{"compound": "Au6AlSn", "space_group": "C2/m", "method": "r2SCAN", "ħω_p (intraband, unscreened) [eV]": 6.33, "minimum unscreened ħω_p over polarizations [eV]": 6.05, "−ε1/ε2 at 633 nm": 0.86, "αs (opaque sample) [%]": 26, "visible transmittance T_vis at a film thickness of 10 nm [%]": 24, "bandwidth of hyperbolic dispersion [eV]": 0.00}
{"compound": "C15H9N3O2", "space_group": "P-1, no. 2", "method": "r²SCAN+rVV10", "C24 [GPa]": 1.9, "C25 [GPa]": -1.1, "C26 [GPa]": -3.4, "C34 [GPa]": 1.1, "C35 [GPa]": -4.2, "C36 [GPa]": -1.9}
{"compound": "CeOs4Sb12", "space_group": "Im-3", "method": "r2SCAN", "atomic volume [Å³ per atom]": 24.1}
{"compound": "Y4InSnN", "space_group": "Cmcm, no. 63", "method": "r2SCAN", "mean Bader charge on yttrium atoms [e]": 1.62, "mean Bader charge on indium atoms [e]": -2.24, "mean Bader charge on tin atoms [e]": -2.22, "mean Bader charge on nitrogen atoms [e]": -2.02}